Calculated properties

Ge4Sn (space group C2/m) by DFT-LDA => formation energy per atom 0.04 eV per atom
LiTiIrSn (space group F-43m) by PET-OMAD-S (machine-learned potential) => formation energy per atom -0.67 eV per atom
Ta₂TiN₃ (space group P6̄2c) by hybrid DFT (HSE06) (remark: doubtful: it includes the strain energy of another functional's geometry) => formation energy per atom -1.42 eV per atom
cubic strontium metagermanate by MACE-MPA-0 (machine-learned potential) => formation energy per atom -2.35 eV per atom
CoCu₇ (space group Fmmm) by r2SCAN+rVV10 => formation energy per atom 0.06 eV per atom
Zn₂SnSiAs₃P (space group P1) by r2SCAN+SOC => formation energy per atom -0.28 eV per atom
Hg₂Zn₃S₄Se (space group R3m) by r2SCAN+SOC => formation energy per atom -0.65 eV per atom
ZnV₂Ga₄ (space group I4/mmm) by PET-OMAD-S (machine-learned potential) => formation energy per atom -0.07 eV per atom
Ti2RhCuAl2 (space group P-6m2) by r2SCAN+SOC => formation energy per atom -0.56 eV per atom
V₂In (space group I4/mmm) by PET-OMat-S (machine-learned potential) => formation energy per atom 0.05 eV per atom
Pd₃Ge (space group I4/mcm) by DFT (r2SCAN) => formation energy per atom -0.43 eV per atom
BiScO3 (space group R-3) by revTPSS (remark: doubtful: it includes the strain energy of another functional's geometry) => formation energy per atom -2.33 eV per atom
Ta₄Nb₂Mo₅W (space group I4/mmm) by PET-OMat-S (machine-learned potential) => formation energy per atom -0.14 eV per atom
BaZnH₂O₂At₂ (space group Cm) by DFT-LDA => formation energy per atom -1.51 eV per atom
chalcopyrite copper gallium selenide by DFT-LDA => formation energy per atom -0.46 eV per atom; vs expt.: formation enthalpy = -316.6 kJ/mol
Y4BNS2 (space group P2/m) by hybrid DFT (HSE06) => formation energy per atom -1.66 eV per atom
Zn₇STe₆ (space group R3̄m) by DFT (r2SCAN) => formation energy per atom -0.26 eV per atom
Sc₆InAlN₈ (space group R3m) by DFT (r2SCAN) => formation energy per atom -1.77 eV per atom
InAl₃P₃N (space group P3m1) by DFT (r2SCAN) => formation energy per atom -0.55 eV per atom
Ag₂ZnVTe₄ (space group I4̄) by AM05 (remark: doubtful: it includes the strain energy of another functional's geometry) => formation energy per atom -0.09 eV per atom
Ti₂TaLi (space group P4/mmm) by PET-OMat-S (machine-learned potential) => formation energy per atom 0.21 eV per atom
LaZrAg₂Sb₂ (space group P3̄m1) by r2SCAN+SOC => formation energy per atom -0.54 eV per atom
AgAlSeS (space group Cc) by DFT (PBEsol) => formation energy per atom -0.67 eV per atom
ZrTiZn (space group I4mm) by r2SCAN+SOC => formation energy per atom -0.17 eV per atom
B4NP2Sb (space group P3m1) by PET-OMat-S (machine-learned potential) => formation energy per atom 0.16 eV per atom
Sr₆SeTe₅ (space group C2/m) by PET-OMAD-S (machine-learned potential) => formation energy per atom -1.79 eV per atom
La2ZnCd (space group Pmm2) by optB88-vdW (remark: doubtful: it includes the strain energy of another functional's geometry) => formation energy per atom -0.32 eV per atom
Au₂As (space group Immm) by DFT-LDA => formation energy per atom 0.17 eV per atom
W3Zn (space group Pm-3n) by DFT (r2SCAN) => formation energy per atom 0.20 eV per atom
AlNbO4 (space group I-4m2) by DFT (PBEsol) => formation energy per atom -2.87 eV per atom
Hf₃MoC₄ (space group Cmmm) by DFT-LDA => formation energy per atom -0.78 eV per atom
Cd2Cu4S3Se3 (space group P3m1) by rVV10 (remark: doubtful: it includes the strain energy of another functional's geometry) => formation energy per atom -0.27 eV per atom